r2SCAN meta-GGA predicts that Ga1 Se4 Th1 Tl1 (#125) has a theoretical band gap Eg of 1.07 eV.
HSE06 hybrid DFT gives O2 Pd1 (#58) a theoretical band gap Eg of 1.46 eV.